Relaxed structures from a DFT study of the reaction In(CH3)2* → InCH3* + CH3(g) (desorption of a radical) at a surface Sb atom on otherwise clean GaSb(110)

They can include metastable forms and reference structures, such as a clean host or a free molecule. Learned potentials proposed many of the starting structures, and made any amorphous part.

A slab (C2Ga30H18InSb30, net moment 1 μB), relaxed in r2SCAN+rVV10 with the first 24 atoms held:
81
Lattice="12.9505 0 0 0 12.2098 0 0 0 27.5" pbc="T T F"
H 2.158 3.586 6
H 6.475 3.586 6
H 10.792 3.586 6
H 2.158 9.691 6
H 6.475 9.691 6
H 10.792 9.691 6
H 0 0.906 6.122
H 4.317 0.906 6.122
H 8.634 0.906 6.122
H 0 7.011 6.122
H 4.317 7.011 6.122
H 8.634 7.011 6.122
Ga 0 0 7.404
Ga 4.317 0 7.404
Ga 8.634 0 7.404
Sb 2.158 4.579 7.404
Sb 6.475 4.579 7.404
Sb 10.792 4.579 7.404
Ga 0 6.105 7.404
Ga 4.317 6.105 7.404
Ga 8.634 6.105 7.404
Sb 2.158 10.684 7.404
Sb 6.475 10.684 7.404
Sb 10.792 10.684 7.404
Ga 2.16 2.978 9.519
Ga 6.478 2.993 9.536
Ga 10.79 2.976 9.52
Ga 2.177 9.08 9.522
Ga 6.468 9.086 9.527
Ga 10.78 9.078 9.521
Sb 0.001 1.446 9.559
Sb 4.325 1.448 9.58
Sb 8.627 1.444 9.581
Sb 4.323 7.54 9.587
Sb 0.002 7.567 9.566
Sb 8.625 7.552 9.578
Ga 12.948 12.063 11.644
Sb 2.164 4.519 11.674
Sb 6.475 4.521 11.713
Sb 10.797 4.522 11.678
Ga 0.007 6.066 11.724
Ga 8.639 6.059 11.749
Sb 6.47 10.545 11.741
Sb 2.18 10.57 11.708
Sb 10.771 10.569 11.708
Ga 4.33 12.118 11.719
Ga 8.616 12.111 11.718
Ga 4.315 6.065 11.77
Sb 0.009 1.403 13.715
Sb 4.319 1.502 13.828
Sb 8.622 1.498 13.823
Ga 2.109 2.986 13.832
Ga 10.84 2.962 13.822
Ga 6.47 3.058 13.943
Sb 8.677 7.572 13.935
Sb 0.022 7.67 13.852
Sb 4.273 7.476 13.984
Ga 6.431 9.037 13.984
Ga 2.22 9.189 14.015
Ga 10.808 9.219 14.035
Ga 0.001 5.626 15.464
Ga 4.317 11.727 15.545
Ga 8.662 11.726 15.542
Ga 8.568 5.504 15.591
Ga 0.024 0.095 15.998
Sb 2.104 4.255 16.147
Sb 10.854 4.253 16.167
Ga 4.334 5.91 16.182
Sb 6.417 4.231 16.305
Sb 6.49 10.443 16.258
Sb 2.091 10.596 16.271
Sb 10.894 10.614 16.301
In 0.164 2.286 17.531
H 3.219 7.622 17.733
C 4.142 7.043 17.787
H 4.985 7.734 17.849
H 4.124 6.423 18.685
C 0.034 3.123 19.531
H 12.943 4.209 19.468
H 12.089 2.751 20.029
H 0.914 2.829 20.103

A slab (C2Ga30H18InSb30, net moment 1 μB), relaxed in r2SCAN+rVV10 with the first 24 atoms held:
81
Lattice="12.9505 0 0 0 12.2098 0 0 0 27.5" pbc="T T F"
H 2.158 3.586 6
H 6.475 3.586 6
H 10.792 3.586 6
H 2.158 9.691 6
H 6.475 9.691 6
H 10.792 9.691 6
H 0 0.906 6.122
H 4.317 0.906 6.122
H 8.634 0.906 6.122
H 0 7.011 6.122
H 4.317 7.011 6.122
H 8.634 7.011 6.122
Ga 0 0 7.404
Ga 4.317 0 7.404
Ga 8.634 0 7.404
Sb 2.158 4.579 7.404
Sb 6.475 4.579 7.404
Sb 10.792 4.579 7.404
Ga 0 6.105 7.404
Ga 4.317 6.105 7.404
Ga 8.634 6.105 7.404
Sb 2.158 10.684 7.404
Sb 6.475 10.684 7.404
Sb 10.792 10.684 7.404
Ga 2.164 2.966 9.507
Ga 6.476 2.985 9.529
Ga 10.788 2.965 9.509
Ga 2.178 9.072 9.516
Ga 6.469 9.084 9.521
Ga 10.778 9.068 9.512
Sb 0 1.442 9.569
Sb 4.328 1.442 9.582
Sb 8.624 1.44 9.583
Sb 4.326 7.545 9.587
Sb 0.003 7.57 9.563
Sb 8.622 7.554 9.577
Ga 12.946 12.021 11.637
Sb 2.172 4.522 11.652
Sb 6.473 4.505 11.716
Sb 10.788 4.523 11.66
Ga 0.007 6.046 11.699
Ga 8.628 6.042 11.73
Sb 6.473 10.529 11.748
Sb 2.189 10.558 11.717
Sb 10.759 10.552 11.712
Ga 4.337 12.104 11.712
Ga 8.613 12.1 11.712
Ga 4.324 6.053 11.756
Sb 0.003 1.447 13.686
Sb 4.328 1.476 13.836
Sb 8.617 1.472 13.834
Ga 2.141 2.977 13.787
Ga 10.807 2.965 13.789
Sb 0.026 7.669 13.822
Ga 6.473 3.037 13.933
Sb 8.661 7.524 13.942
Sb 4.283 7.444 13.993
Ga 6.433 9.02 13.988
Ga 2.237 9.154 13.998
Ga 10.786 9.163 14.004
Ga 12.942 5.646 15.43
Ga 4.328 11.703 15.545
Ga 8.654 11.696 15.537
Ga 8.535 5.475 15.616
Ga 0.024 12.054 15.772
Sb 10.873 4.248 16.142
Sb 2.095 4.271 16.095
Ga 4.42 5.908 16.201
Sb 6.42 4.153 16.34
Sb 6.49 10.407 16.276
Sb 2.123 10.519 16.308
Sb 10.865 10.526 16.307
In 0.163 2.338 17.27
C 4.159 7.003 17.821
H 3.218 7.553 17.768
H 4.978 7.721 17.9
H 4.157 6.366 18.706
C 12.855 2.294 19.437
H 11.918 1.793 19.675
H 12.833 3.324 19.793
H 0.74 1.759 19.886
